Simulation summary

Calculations on V on Ga's site in Bi3Ga5O12 (Ia-3d) (site 24d at 0.38 0 0.25, in the growth that favours it most) with r2SCAN with HSE06 band edges (remark: further charges may be stable) yield a defect formation energy at the valence band maximum (q = +1) of -0.93 eV.
Calculations on a native Nb interstitial (Nb$_{\mathrm{i}}$) in scheelite lutetium niobate (I4$_{1}$/a, No. 88) (in the growth that favours it most) with r2SCAN with HSE06 band edges (remark: further charges may be stable) yield a defect formation energy at the valence band maximum (q = +5) of -13.72 eV, a defect formation energy at the valence band maximum (q = +4) of -10.59 eV, a defect formation energy at the valence band maximum (q = +3) of -7.26 eV, a defect formation energy at the valence band maximum (q = +2) of -4.09 eV, a defect formation energy at the valence band maximum (q = +1) of -0.60 eV and a defect formation energy at the valence band maximum (q = 0) of 3.61 eV.
Calculations on a Mo-for-vanadium substitution (Mo$_{\mathrm{V}}$) in aluminum vanadate (AlVO$_{4}$) (C2/m, No. 12) (in the growth that favours it most) with r2SCAN with HSE06 band edges (remark: further charges may be stable) yield a defect formation energy at the valence band maximum (q = +1) of -2.73 eV, a defect formation energy at the valence band maximum (q = 0) of 0.41 eV and a defect formation energy at the valence band maximum (q = -1) of 4.97 eV.
With r2SCAN with HSE06 band edges, we obtain for a Mn-for-Hf substitution (MnHf) in HfGe$_{2}$O$_{6}$ (C2/c, No. 15) (in the growth that favours it most) (remark: further charges may be stable) a defect formation energy at the valence band maximum (q = 0) of 1.09 eV.
Calculations on a Hf vacancy defect (VHf) in pyrochlore lanthanum hafnate (Fd-3m, No. 227) (in the growth that favours it most) with r2SCAN with HSE06 band edges yield a defect formation energy at the valence band maximum (q = +4) of 1.30 eV.
Calculations on F on O's site in BaCO3 (Pmmn) (site 4e at 0.25 0.55 0.63, in the growth that favours it most) with r2SCAN with HSE06 band edges (remark: further charges may be stable) yield a defect formation energy at the valence band maximum (q = +1) of -1.06 eV.
Calculations on an Al-for-Zn substitution (AlZn) in indium gallium zinc oxide (ZnInGaO$_{4}$) (R3m, No. 160) (in the growth that favours it most) with r2SCAN with HSE06 band edges (remark: further charges may be stable) yield a defect formation energy at the valence band maximum (q = 0) of 0.27 eV.
With r2SCAN with HSE06 band edges, we obtain for Ba on K's site in KAgO (I4/mmm) (in the growth that favours it most) (remark: further charges may be stable) a defect formation energy at the valence band maximum (q = +1) of -0.91 eV.
With r2SCAN with HSE06 band edges, we obtain for Nb on Mo's site in NdMoO4Br (P-1) (site 2i at 0.27 0.59 0.63, in the growth that favours it most) (remark: further charges may be stable) a defect formation energy at the valence band maximum (q = 0) of 1.96 eV and a defect formation energy at the valence band maximum (q = -1) of 3.02 eV.
Calculations on a C-for-O substitution (C$_{\mathrm{O}}$) in beta-silver metavanadate (Cm, No. 8) (site 2a at 0.43 0 0.85, in equilibrium with the phases into which the crystal would decompose) with r2SCAN with HSE06 band edges yield a defect formation energy at the valence band maximum (q = +4) of 1.18 eV, a defect formation energy at the valence band maximum (q = +3) of 1.86 eV and a defect formation energy at the valence band maximum (q = +2) of 3.02 eV.
Calculations on a W-for-Sb substitution (WSb) in monoclinic Ba$_{2}$BiSbO$_{6}$ (in the growth that favours it most) with r2SCAN with HSE06 band edges (remark: further charges may be stable) yield a defect formation energy at the valence band maximum (q = +1) of -1.02 eV, a defect formation energy at the valence band maximum (q = 0) of 1.20 eV, a defect formation energy at the valence band maximum (q = -1) of 4.34 eV, a defect formation energy at the valence band maximum (q = -2) of 7.49 eV and a defect formation energy at the valence band maximum (q = -3) of 10.22 eV.
Calculations on Al on Si's site in open-framework Si (Si24) (Cmcm) (site 8f at 0 0.43 0.16, in the growth that favours it most) with r2SCAN with HSE06 band edges yield a defect formation energy at the valence band maximum (q = 0) of 1.21 eV and a defect formation energy at the valence band maximum (q = -1) of 1.24 eV.
Calculations on a Nb-for-Zr substitution (NbZr) in c-zirconium(IV) nitride (I-43d, No. 220) (in equilibrium with the phases into which the crystal would decompose) with r2SCAN with HSE06 band edges yield a defect formation energy at the valence band maximum (q = +1) of -0.69 eV and a defect formation energy at the valence band maximum (q = 0) of 0.87 eV.
With r2SCAN+rVV10 with HSE06 band edges, we obtain for an Al vacancy defect (VAl) in Al$_{4}$Sb$_{3}$As (P-43m, No. 215) (in the growth that favours it most) a defect formation energy at the valence band maximum (q = +1) of 2.62 eV, a defect formation energy at the valence band maximum (q = -1) of 3.00 eV, a defect formation energy at the valence band maximum (q = -2) of 3.82 eV and a defect formation energy at the valence band maximum (q = -3) of 5.08 eV.
With r2SCAN+rVV10 with HSE06 band edges, we obtain for an O-for-F substitution (OF) in SrSbS$_{2}$F (P-1, No. 2) (site 2i at 0.5 0.25 1.0, in the growth that favours it most) a defect formation energy at the valence band maximum (q = +2) of 0.33 eV.
Calculations on Co at an interstitial site (Co$_{\mathrm{i}}$) in ferroelectric orthorhombic hafnium oxide (in the growth that favours it most) with r2SCAN with HSE06 band edges yield a defect formation energy at the valence band maximum (q = +3) of -4.37 eV, a defect formation energy at the valence band maximum (q = +2) of -2.41 eV, a defect formation energy at the valence band maximum (q = +1) of 0.17 eV, a defect formation energy at the valence band maximum (q = 0) of 4.16 eV and a defect formation energy at the valence band maximum (q = -1) of 9.08 eV.
Calculations on Nb on Hf's site in Hf2N2S (Immm) (in the growth that favours it most) with r2SCAN with HSE06 band edges (remark: further charges may be stable) yield a defect formation energy at the valence band maximum (q = +1) of -1.03 eV, a defect formation energy at the valence band maximum (q = 0) of 1.18 eV, a defect formation energy at the valence band maximum (q = -1) of 3.67 eV, a defect formation energy at the valence band maximum (q = -2) of 6.74 eV and a defect formation energy at the valence band maximum (q = -3) of 9.75 eV.
Calculations on a Fe-for-Sc substitution (Fe$_{\mathrm{Sc}}$) in scheelite-type scandium vanadate (in the growth that favours it most) with r2SCAN with HSE06 band edges yield a defect formation energy at the valence band maximum (q = +3) of -1.23 eV and a defect formation energy at the valence band maximum (q = +1) of 0.35 eV.
Calculations on Ti on Nb's site in LaMg2NbN4 (Pmn21) (in the growth that favours it most) with r2SCAN with HSE06 band edges yield a defect formation energy at the valence band maximum (q = 0) of 1.83 eV and a defect formation energy at the valence band maximum (q = -1) of 2.70 eV.
Calculations on K on Sn's site in rutile SnO2 (P42/mnm) (in the growth that favours it most) with r2SCAN with HSE06 band edges (remark: further charges may be stable) yield a defect formation energy at the valence band maximum (q = -2) of 11.31 eV and a defect formation energy at the valence band maximum (q = -3) of 13.49 eV.
Calculations on a Si-for-Al substitution (SiAl) in α-calcium pentafluoroaluminate (in the growth that favours it most) with r2SCAN with HSE06 band edges yield a defect formation energy at the valence band maximum (q = +1) of -5.21 eV, a defect formation energy at the valence band maximum (q = 0) of 3.24 eV and a defect formation energy at the valence band maximum (q = -1) of 10.64 eV.
Calculations on a Gd-for-Zn substitution (GdZn) in chalcopyrite zinc tin nitride (in equilibrium with the phases into which the crystal would decompose) with r2SCAN with HSE06 band edges (remark: further charges may be stable) yield a defect formation energy at the valence band maximum (q = +1) of -0.14 eV and a defect formation energy at the valence band maximum (q = 0) of 1.02 eV.
Calculations on antisite Al on the Nb sublattice (AlNb) in monoclinic aluminum niobate (C2/m, No. 12) (in the growth that favours it most) with r2SCAN with HSE06 band edges yield a defect formation energy at the valence band maximum (q = +2) of 1.71 eV, a defect formation energy at the valence band maximum (q = +1) of 1.85 eV, a defect formation energy at the valence band maximum (q = -1) of 5.32 eV and a defect formation energy at the valence band maximum (q = -2) of 7.92 eV.
Calculations on a native Zn interstitial (Zn$_{\mathrm{i}}$) in Mg$_{2}$ZnO$_{3}$ (P-3m1, No. 164) (in the growth that favours it most) with r2SCAN with HSE06 band edges (remark: further charges may be stable) yield a defect formation energy at the valence band maximum (q = +2) of -1.33 eV.
With r2SCAN with HSE06 band edges, we obtain for La on Ba's site in BaGeTeO6 (P312) (in the growth that favours it most) a defect formation energy at the valence band maximum (q = +1) of -2.60 eV and a defect formation energy at the valence band maximum (q = -1) of 6.21 eV.
With r2SCAN+rVV10 with HSE06 band edges, we obtain for a Nb-for-Te substitution (NbTe) in tellurium dioxide (TeO$_{2}$) (C2/c, No. 15) (in the growth that favours it most) (remark: further charges may be stable) a defect formation energy at the valence band maximum (q = +1) of 0.81 eV, a defect formation energy at the valence band maximum (q = 0) of 2.75 eV, a defect formation energy at the valence band maximum (q = -1) of 4.52 eV, a defect formation energy at the valence band maximum (q = -2) of 8.03 eV and a defect formation energy at the valence band maximum (q = -3) of 11.26 eV.
Calculations on an Al vacancy defect (VAl) in GaAl$_{2}$P$_{3}$ (Cc, No. 9) (site 4a at 0.5 0.08 0.5, in the growth that favours it most) with r2SCAN with HSE06 band edges (remark: further charges may be stable) yield a defect formation energy at the valence band maximum (q = +3) of 1.51 eV, a defect formation energy at the valence band maximum (q = +2) of 2.09 eV, a defect formation energy at the valence band maximum (q = -1) of 4.73 eV, a defect formation energy at the valence band maximum (q = -2) of 6.11 eV and a defect formation energy at the valence band maximum (q = -3) of 7.82 eV.
With r2SCAN+rVV10 with HSE06 band edges, we obtain for interstitial Ca in Ca4Bi2O (I4/mmm) (in the growth that favours it most) (remark: further charges may be stable) a defect formation energy at the valence band maximum (q = +2) of -0.10 eV and a defect formation energy at the valence band maximum (q = +1) of 1.30 eV.
With r2SCAN with HSE06 band edges, we obtain for H at an interstitial site (H$_{\mathrm{i}}$) in Cd$_{2}$OSe (I-42d, No. 122) (in the growth that favours it most) a defect formation energy at the valence band maximum (q = +1) of -0.68 eV and a defect formation energy at the valence band maximum (q = 0) of 0.15 eV.
Calculations on Mn on Zn's site in AgZnPO4 (P21) (site 2a at 0.06 0.69 0.67, in equilibrium with the phases into which the crystal would decompose) with r2SCAN with HSE06 band edges (remark: further charges may be stable) yield a defect formation energy at the valence band maximum (q = +1) of -0.38 eV and a defect formation energy at the valence band maximum (q = 0) of 0.78 eV.
Calculations on a Nb-for-Zr substitution (NbZr) in La$_{4}$Zr$_{3}$O$_{12}$ (P1, No. 1) (site 1a at 0.72 0.41 0.88, in the growth that favours it most) with r2SCAN with HSE06 band edges yield a defect formation energy at the valence band maximum (q = +1) of -3.48 eV, a defect formation energy at the valence band maximum (q = 0) of 0.69 eV, a defect formation energy at the valence band maximum (q = -1) of 5.35 eV, a defect formation energy at the valence band maximum (q = -2) of 10.12 eV and a defect formation energy at the valence band maximum (q = -3) of 14.96 eV.
With r2SCAN with HSE06 band edges, we obtain for Tm on Y's site in scheelite-type YVO4 (I41/a) (in the growth that favours it most) a defect formation energy at the valence band maximum (q = 0) of 0.25 eV.